DFT results

a-InGaZnO4 (cooling rate 3 K/ps), Ga atom (bonded to 5 O at 1.86 to 2.29 Å), undefected host, quenched structure no. 1 | r2SCAN with semicore states (remark: such values missed their lab check; a learned potential made the glass) | C_Q(⁷¹Ga): 14.1 MHz
amorphous form of Ga2O3, Ga atom (bonded to 5 O at 1.87 to 2.04 Å), undefected host, quenched structure no. 4 | HSE06 on r2SCAN geometries (remark: such values missed their lab check; a learned potential made the glass) | C_Q(⁷¹Ga): 8.6 MHz
amorphous In-Ga-Zn oxide (In:Ga:Zn = 1:3:2), Ga atom (bonded to 4 O; 3.79 Å from the defect) at an O vacancy (charge +2; the missing O was bonded to 2 In and 1 Zn; nearest metals In at 2.2 Å, In at 2.5 Å, Zn at 2.7 Å, Ga at 3.4 Å and Ga at 3.5 Å) | DFT (r2SCAN) (remark: such values missed their lab check; a learned potential made the glass; includes a lasting rearrangement of the glass; the sign means little, as η is near 1) | C_Q(⁷¹Ga): -18.9 MHz | EFG asymmetry parameter η: 0.98
amorphous In-Ga-Zn oxide (In:Ga:Zn = 2:2:1), Ga atom (bonded to 4 O; 3.36 Å from the defect) at interstitial H (charge -1; as H on metal; nearest metals Zn at 1.7 Å, Ga at 1.7 Å, Ga at 3.1 Å, Ga at 3.4 Å and Zn at 3.5 Å) | LAK on r2SCAN geometries (remark: such values missed their lab check; a learned potential made the glass; usually not the lowest form at this charge) | C_Q(⁷¹Ga): 12.6 MHz